Calculated properties

According to HSE06, Pb3ZnSTe2Se [Pm] has a d_min(S–first shell) of 2.775 Å and a first-shell S bond distance (max.) of 2.822 Å. According to PBEsol, Ac4Se3STe2 [Cm] has a d_min(S–first shell) of 2.934 Å and a first-shell S bond distance (max.) of 3.011 Å. According to r2SCAN+D3(BJ), Bi2Sb2SSeTe4 [Cm] has a d_min(S–first shell) of 2.583 Å and a first-shell S bond distance (max.) of 2.822 Å. According to r2SCAN+D3(BJ), Pt2S2SeTe [Pm] has a d_min(S–first shell) of 2.439 Å and a first-shell S bond distance (max.) of 2.481 Å. According to PBEsol, CdZn5SSe5 [Cm] has a d_min(S–first shell) of 2.317 Å and a first-shell S bond distance (max.) of 2.367 Å. At the HSE06 level, Cs2Cd2SSe2 [C2/m] shows a d_min(S–first shell) of 2.489 Å and a first-shell S bond distance (max.) of 2.489 Å. According to HSE06, LiCd2GaS4 [I-42m] (+3% biaxial strain in the (001) plane, other dimensions held) (remark: doubtful: two programs disagree under PBEsol) has a d_min(S–first shell) of 2.315 Å. According to r2SCAN+D3(BJ), Mo2ReSSe5 [Cm] has a d_min(S–first shell) of 2.360 Å and a first-shell S bond distance (max.) of 2.393 Å.